Simulation summary

Q: What does hybrid DFT (HSE06) give for a (010) slab of Sn$_{2}$GeSi (space group P2$_{1}$/m) (6.4 Å film, hydrogen-capped)?
A: The electron affinity χ is 3.13 eV.

Q: What does hybrid DFT (HSE06) give for a (100) slab of Sr$_{2}$Pd$_{2}$Bi$_{3}$ (space group C2/m) (15.9 Å film)?
A: The electronic density of states near the Fermi level (within about 0.2 eV) is 0.269 states/eV per atom.

Q: What does hybrid DFT (HSE06) give for a (101) slab of Sc$_{4}$Zn (space group I4/mmm) (6.4 Å film)?
A: The computed electronic band gap is 0.00 eV.

Task: estimate the v2-sregTM result for the (001) surface of Cr2Fe5 (space group I4/mmm) (9.6 Å film).
Answer: WF 4.01 eV

Q: What does DFT (r2SCAN) give for a (10$\bar{1}$1) slab of CoNi$_{2}$Al$_{2}$ (space group R$\bar{3}$m) (9.1 Å film)?
A: The computed electronic band gap is 0.00 eV.

Task: estimate the DFT (r2SCAN) result for the (10-10) surface of Ti2GaC MAX phase (space group P63/mmc) (13.2 Å film).
Answer: computed electronic band gap 0.00 eV

Q: What does DFT (r2SCAN) give for the point defect K$_{Sr}$ in SrCaAg$_{2}$ (space group P4/mmm) (1 in 8)?
A: The electronic density of states near the Fermi level (within about 0.4 eV) is 0.648 states/eV per atom.

Q: What does SevenNet-0 (machine-learned potential) give for HfCo$_{2}$B$_{2}$ (space group I4/mmm)?
A: The heat of formation is -0.69 eV per atom.

Task: estimate the hybrid DFT (HSE06) result for a (001) slab of ullmannite-type IrBiSe (6.3 Å film).
Answer: avg. NN distance r$_{NN}$ 2.497 Å, film thickness (nucleus to nucleus) 4.808 Å and shortest interatomic distance 2.405 Å

Q: What does HISS give for AgSbS$_{2}$ (space group Pnma)?
A: The computed electronic band gap is 2.27 eV.
Measurements on AgSbS2 (phase not stated) find a band gap of 1.72 eV.

Q: What does EAM (force field) give for WPd7 (space group I4/mmm)?
A: The elastic modulus C$_{44}$ is 66.93 GPa and the ν$_{H}$ is 0.397.

Task: estimate the DFT (LDA) result for the point defect v$_{In}^{×}$ (next to 3 As and 1 P) in In$_{3}$Ga$_{4}$P$_{4}$As$_{3}$ (space group R3m) (42-atom cell, from the pure elements) (remark: doubtful: it includes the strain energy of another functional's geometry).
Answer: formation enthalpy 2.86 eV